First-principles data

Compound  Symmetry  Functional  Result
monoclinic LaGaTiO$_{5}$  #15  r2SCAN  electronic contribution to the dielectric constant 4.72; ionic permittivity 68.6; refractive index n 2.17; linear birefringence 0.080; R (below E$_{g}$) 0.137; electronic polarisability 13.5 Å³ per formula unit
orthorhombic ZrPdGe  #62  r2SCAN  percentage change in lattice constant a for a volume change of 1% 0.39; per cent change in b-axis length for a unit-cell volume change of 1 per cent 0.32; percentage lattice strain Δc/c at 1% volume dilatation 0.29